DFT results

SiO₂(101) surface (α-cristobalite) bearing 4.9 OH/nm² as single silanols, reaction O-MoCl4* + AlHMe2 → O-MoHCl3* + AlMe2Cl (ligand swap with a co-reactant; following O-H* + MoCl5 → O-MoCl4* + HCl; the grafted Mo is bonded to one O of the surface), slab model with a 1.63 nm² lateral cell by r2SCAN+rVV10 (remark: not checked against measurements; a lower path may exist) => activation barrier from the adsorbed state 0.09 eV, ETS relative to separated reactants -1.67 eV, backward barrier from the adsorbed products 0.30 eV, energetic span of the reaction path, desorption included (largest rise from any state to a later one) 1.17 eV
dimerized Ge(100)-(2×1) with one terminal Ge-Cl bond per dimer atom, etch step (*Ge)2(*GeCl)GeCl + NH3(g) → (*Ge)2(*GeCl)Ge(NH2) + HCl(g) (NH3 replacing Cl), simulation box with 1.28 nm² in-plane area by RPBE//r2SCAN+rVV10 (remark: r2SCAN+rVV10 missed its lab check on barriers; the saddle may be that of another motion) => energy barrier from the adsorbed reactants to the transition state 0.52 eV, TS energy relative to isolated reactants 0.90 eV, Ea,rev (from an intermediate) 0.09 eV, overall reaction barrier, taken as the greatest climb from any state to a later one on the energy profile including desorption 0.90 eV
Si(100)-(2×1), with one H on each dimer atom, reaction Si-H* + SiPh(OMe)3 → Si-SiPh(OMe)2* + MeOH (ligand exchange on a hydrogen-ended surface), 1.18 nm² cell by rev-vdW-DF2//r2SCAN+rVV10 (remark: not checked against measurements) => activation barrier from the adsorbed state 1.79 eV, ETS relative to separated reactants 1.27 eV, backward barrier from the adsorbed products 1.09 eV, energetic span of the reaction path, desorption included (largest rise from any state to a later one) 1.79 eV
Cl-covered Si(001)-2×1, reaction SiH4(g) + Cl* → SiH3* + HCl(g) (exchange with a surface group; the two bonds swap partners) at a surface Ge atom next to Ge, 2.36 nm² cell by ωB97M-V//r2SCAN+rVV10 (remark: not checked against measurements; other bonds change too) => activation barrier from the adsorbed state 1.70 eV, ETS relative to separated reactants 1.54 eV, backward barrier from the adsorbed products 1.32 eV
amorphous Si₃N₄, surface groups: 4.3 NH₂/nm² + 4.3 NH/nm², reaction N-H* + SiPh(OMe)3 → N-SiPh(OMe)2* + MeOH (SiPh(OMe)3 = trimethoxy(phenyl)silane), 1.16 nm² of surface per supercell by HSE06-D3(BJ)//r2SCAN+rVV10 (remark: r2SCAN+rVV10 missed its lab check on barriers; its edge-sharing tetrahedra may be unusually reactive; one patch of a glass that a learned potential made; the adsorbed and transition states count from slightly different forms of the surface; the slab has a lower form) => Ea from the adsorbed state 1.33 eV
4H-SiC(0001̄) with all other sites capped by H, reaction H(g) + CH3* → CH2* + H2(g) (abstraction by a radical) at a surface C atom, neighbouring C capped by H, 0.98 nm² simulation cell by ωB97M-V//r2SCAN+rVV10 with a CCSD(T) cluster correction (remark: r2SCAN+rVV10 missed its lab check on barriers) => activation barrier from the adsorbed state 0.36 eV, ETS relative to separated reactants 0.37 eV, backward barrier from the adsorbed products 0.71 eV, energetic span of the reaction path, desorption included (largest rise from any state to a later one) 0.37 eV
hydroxylated m-HfO₂(1̄11) (2.3 terminal OH nm⁻², 2.3 bridging OH nm⁻²), reaction O-H* + SiCl4 → O-SiCl3* + HCl (first ligand exchange), slab model with a 1.31 nm² lateral cell by rev-vdW-DF2//r2SCAN+rVV10 (remark: r2SCAN+rVV10 missed its lab check on barriers; a higher saddle may lie on the way; no saddle was found) => activation barrier relative to the start of the reaction pathway 1.28 eV